Calculated properties

Within r2SCAN+U, NiMgBaF$_{6}$ (P-31c, #163) is found to have a magnetisation μ$_{0M}$ of 0.17 T.

Fe$_{5}$V (P4/mmm, #123) was studied in r2SCAN, where its magnetisation μ$_{0M}$ equals 1.74 T and its degree of spin polarisation at the Fermi energy equals -24 %.

Within r2SCAN+U, BiMnO3 (Cc) is found to have a magnetisation μ$_{0M}$ of 0.75 T and a degree of spin polarisation at the Fermi energy of 100 %. Experimentally, BiMnO3 (monoclinic perovskite, C2/c) has a saturation moment per atom of 0.72 μB.

Within r2SCAN, Fe$_{3}$Mo (Pm-3n, #223) is found to have a magnetisation μ$_{0M}$ of 1.35 T and a degree of spin polarisation at the Fermi energy of -61 %.

Within r2SCAN, VPaO$_{4}$ (Cmmm, #65) is found to have a magnetisation μ$_{0M}$ of 0.30 T.

Bi$_{2}$La$_{4}$N (P2$_{1}$/m, #11) was studied in r2SCAN+rVV10, where its magnetisation μ$_{0M}$ equals 0.028 T and its degree of spin polarisation at the Fermi energy equals 18 %.

VO(SO4) (P-1) was studied in r2SCAN+U, where its magnetisation μ$_{0M}$ equals 0.13 T.

NaK$_{2}$GeF$_{8}$ (P-1, #2) was studied in r2SCAN, where its magnetisation μ$_{0M}$ equals 0.068 T.